Au4In2Si (P2_1/m, #11) | r2SCAN | plasma frequency: 4.77 eV | rms Fermi velocity: 7.59 ×10⁵ m/s | resistivity times mean free path: 17.5 ×10⁻¹⁶ Ω m² | lowest plasma frequency: 4.64 eV | highest plasma frequency: 4.94 eV | resistivity times mean free path along best axis: 16.3 ×10⁻¹⁶ Ω m²
ScNi4Si (Cmmm) | r2SCAN | mean Bader basin volume (Sc): 10.6 Å³ | mean Bader basin volume (Ni): 12.9 Å³ | mean Bader basin volume (Si): 12.8 Å³
CdMnO2Cl (P21/m) | HSE06 | calculated band gap: 3.19 eV
BaMgZnBi2 (P3m1) | r2SCAN+rVV10 | nearest neighbours (Mg–Bi): 2.87 Å | nearest neighbours (Zn–Bi): 2.88 Å | nearest neighbours (Ba–Bi): 3.51 Å
MnGeO4 (Cmmm, #65) | r2SCAN+U | elastic constant (C44): 184 GPa | elastic constant (C55): 143 GPa | elastic constant (C66): 50.2 GPa
MgScGaS4 (Pnma, #62) | r2SCAN | electron density of states mass: 2.5 m_e | effective density of conduction states at 300 K: 9.9e+19 per cm³ | distance to the next conduction band: 0.00 eV | hole mass: 1.1 m_e | hole density of states mass: 1.4 m_e | effective density of valence states at 300 K: 4.2e+19 per cm³
Sr10Cu5WMo4O30 (C2/m, #12) | HSE06 | calculated band gap: 3.25 eV
CaB2S4 (P2_1/c, #14) | r2SCAN | energy above hull: 14 meV/atom | cohesive energy: 4.80 eV/atom | density: 2.51 g/cm³
Ca2Au3Ga (Fmmm, #69) | r2SCAN | field gradient Vzz (Ga): 15.2 ×10²¹ V/m² | field gradient's asymmetry (Ga): 0.03 | quadrupole coupling size (Ga): 62.7 MHz | highest NQR line (Ga): 31.4 MHz
C15H24N2O4 (P1, #1) | r2SCAN+rVV10 | elastic constant (C45): 3.6 GPa | elastic constant (C46): -0.4 GPa | elastic constant (C56): -0.1 GPa
Ba2YCr3O7 (Pmmm, #47) | r2SCAN+U shifted to the HSE06 gap | refractive index at 589 nm (along a): 2.51 | refractive index at 589 nm (along b): 2.42 | refractive index at 589 nm (along c): 3.39
CoPd4Pt (C2/m, #12) | r2SCAN | log moment slope with log volume: 0.09 | hydrostatic bulk modulus: 192 GPa
Rb(HF)(H2PO4) (Pna2_1, #33) | r2SCAN | calculated band gap: 6.46 eV
LiIr (P-6m2, #187) | r2SCAN | field gradient Vzz (Li): -0.26 ×10²¹ V/m² | field gradient's asymmetry (Li): 0.00 | quadrupole coupling size (Li): 0.256 MHz | highest NQR line (Li): 0.128 MHz
SrSnP (P4/nmm, #129) | r2SCAN+rVV10 | bulk modulus: 47 GPa
RbTlCoO3 (P-1, #2) | r2SCAN+U | nearest neighbours (Co–O): 1.92 Å | nearest neighbours (Tl–O): 2.17 Å | nearest neighbours (Rb–O): 2.77 Å
Ni5As (Cmmm, #65) | r2SCAN | permittivity at 633 nm (ε1): -10 | permittivity at 633 nm (ε2): 24
C2H2K2N8O5 (Pnna, #52) | HSE06 | calculated least direct gap: 2.50 eV | calculated band gap with spin-orbit coupling: 2.50 eV
Cd4Be3Si3O12S (P-43n, #218) | r2SCAN | mean electron effective mass: 0.45 electron masses
C28H28N2O8 (P-1, #2) | r2SCAN+rVV10 | electrons per atom (filled shells, C 2p): 2.7 | band centre from the valence band top (filled shells, C 2p): -4.66 eV | electrons per atom (filled shells, H 1s): 0.7 | band centre from the valence band top (filled shells, H 1s): -5.17 eV | electrons per atom (filled shells, O 2p): 4.6 | band centre from the valence band top (filled shells, O 2p): -3.29 eV
Sr3Ni2Sb4 (C2/m, #12) | r2SCAN+rVV10 | resistivity times mean free path along worst axis: 161 ×10⁻¹⁶ Ω m²
LaPtZnGe2 (P4/nmm, #129) | r2SCAN | plasma frequency: 4.45 eV | rms Fermi velocity: 7.11 ×10⁵ m/s | resistivity times mean free path: 19.2 ×10⁻¹⁶ Ω m² | lowest plasma frequency: 2.42 eV | highest plasma frequency: 5.18 eV | resistivity times mean free path along best axis: 14.7 ×10⁻¹⁶ Ω m²
Ce3CmZr4O14 (R-3m, #166) | r2SCAN+U | calculated least direct gap: 1.54 eV | calculated band gap with spin-orbit coupling: 1.50 eV
CaCu2GeSe4 (I-42m) | r2SCAN | field gradient Vzz (Se): 29.5 ×10²¹ V/m² | field gradient's asymmetry (Se): 0.55
ZrCoAl4 (Pmma, #51) | r2SCAN | resistivity times mean free path along worst axis: 35.0 ×10⁻¹⁶ Ω m²
Hf6AlN (R-3, #148) | r2SCAN | bulk modulus: 131 GPa
Ca6Ni2Cu (Immm, #71) | r2SCAN | states at the Fermi level: 0.65 per eV per atom
La2Pt5Si (Imm2, #44) | r2SCAN | shear modulus: 21.0 GPa | Young's modulus: 59.5 GPa | Poisson ratio: 0.42 | density: 12.5 g/cm³ | hydrostatic bulk modulus: 123 GPa | universal anisotropy index: 10
Mg3RhGa (Pmmn, #59) | r2SCAN | interband ε2 (0.5 eV): 50 | interband ε2 (0.75 eV): 29 | interband ε2 (1 eV): 18 | interband ε2 (1.25 eV): 17 | interband ε2 (1.5 eV): 16 | interband ε2 (2 eV): 16
Rb4Ac3PuO8 (R-3m, #166) | r2SCAN | magnetisation: 0.18 T
Ca2Sc2Si2O (I4/mmm, #139) | r2SCAN | resistivity times mean free path along worst axis: 162 ×10⁻¹⁶ Ω m²
CuMg7O8 (P4/mmm, #123) | r2SCAN | site moments (Cu): 0.65 μB